Simulation summary

DFT (LDA) run on Sn4S3Se5 in Cm (remark: doubtful: the gap is so narrow that the bands may be inverted) finished: directionally averaged hole effective mass (harmonic mean) = 0.468 m_0
DFT-PBEsol run on Cr2O3 in R-3c (remark: doubtful) finished: directionally averaged hole effective mass (harmonic mean) = 2.477 m_0
DFT (LDA) run on AlGaInN3 in P3m1, -1.5% biaxial strain in the (0001) plane finished: directionally averaged hole effective mass (harmonic mean) = 0.395 m_0
DFT-PBEsol run on Nb2SrBa3O9 in P63/mmc, -0.75% uniaxial strain along [1-100] finished: directionally averaged hole effective mass (harmonic mean) = 2.342 m_0, strain energy per atom = 0.401 meV/atom, uniaxial stress (tension positive) = -0.932 GPa
DFT-PBE run on MgPbSeTe in P3m1 finished: directionally averaged hole effective mass (harmonic mean) = 0.509 m_0
DFT-PBE run on ZnNa2Se2 in Ibam, on the lattice of Na2ZnS2 finished: directionally averaged hole effective mass (harmonic mean) = 0.478 m_0
DFT-PBE run on Nb2PbO6 in R3, +0.5% biaxial strain in the (0001) plane (remark: doubtful) finished: directionally averaged hole effective mass (harmonic mean) = 2.072 m_0
PBE+D3(BJ) run on CaTiO2Cl2 in Pmm2 (remark: doubtful) finished: directionally averaged hole effective mass (harmonic mean) = 1.825 m_0
vdW-DF-cx run on Au3CsO2 in P-3m1, -2.25% biaxial strain in the (10-10) plane, other dimensions held (remark: doubtful: it relaxed to a cell whose proportions differ from the given one's by over 8%) finished: directionally averaged hole effective mass (harmonic mean) = 0.418 m_0, strain energy per atom = 4.641 meV/atom, average in-plane stress (tensile positive) = -1.589 GPa
DFT-PBE run on NbTaLi2O6 in Amm2 finished: directionally averaged hole effective mass (harmonic mean) = 3.323 m_0
DFT (LDA) run on GeSb2S2Te2, 2D sheet finished: directionally averaged hole effective mass (harmonic mean) = 1.473 m_0
RPBE run on Al2GaInO6 in Cm, +1% uniaxial strain along [100] (remark: doubtful) finished: directionally averaged hole effective mass (harmonic mean) = 3.425 m_0
DFT-PBE run on GeSiO4 in F-43m, on the lattice of SnSiO4 (remark: doubtful) finished: directionally averaged hole effective mass (harmonic mean) = 1.893 m_0
rSCAN run on cubic SrTiO3 in Pm-3m, +3% uniaxial strain along [111], other dimensions held finished: directionally averaged hole effective mass (harmonic mean) = 1.216 m_0
DFT-PBE run on TaNb3N4 in Pmm2, +3% uniaxial strain along [010], other dimensions held finished: directionally averaged hole effective mass (harmonic mean) = 0.207 m_0, strain energy per atom = 19.71 meV/atom, uniaxial stress (tension positive) = 18.89 GPa
MS2 run on BiNbLi2O6 in R-3, +3% uniaxial strain along [0001] (remark: doubtful) finished: directionally averaged hole effective mass (harmonic mean) = 1.947 m_0
DFT-PBE run on SrAs2O6 in P-31m (remark: doubtful) finished: directionally averaged hole effective mass (harmonic mean) = 3.440 m_0
DFT-PBE run on Ta2O5 in Cmmm, +3% biaxial strain in the (001) plane finished: directionally averaged hole effective mass (harmonic mean) = 2.316 m_0, strain energy per atom = 39.18 meV/atom, average in-plane stress (tensile positive) = 14.02 GPa
DFT-PBEsol run on B3PSb2 in P3m1, -1% biaxial strain in the (0001) plane finished: directionally averaged hole effective mass (harmonic mean) = 0.238 m_0, strain energy per atom = 3.050 meV/atom, average in-plane stress (tensile positive) = -3.096 GPa
DFT-r2SCAN run on SnZrGe4Si2O16 in Cm, -2.4% uniaxial strain along [001] finished: directionally averaged hole effective mass (harmonic mean) = 1.495 m_0, strain energy per atom = 5.933 meV/atom, uniaxial stress (tension positive) = -7.682 GPa
WC run on scheelite SrWO4 in I41/a finished: directionally averaged hole effective mass (harmonic mean) = 2.458 m_0
DFT-PBE run on chalcopyrite-type ZnGeP2 finished: directionally averaged hole effective mass (harmonic mean) = 0.177 m_0, Hill shear modulus = 48.91 GPa, Hill Young's modulus EH = 120.3 GPa, C11 = 119.8 GPa, C12 = 50.71 GPa; vs measured: hole mass = 0.5 m_e (260 to 430 K, transport)
DFT (LDA) run on Al2GaYN4 in Cm finished: directionally averaged hole effective mass (harmonic mean) = 1.721 m_0
DFT (LDA) run on RbOH in P21/m finished: directionally averaged hole effective mass (harmonic mean) = 1.624 m_0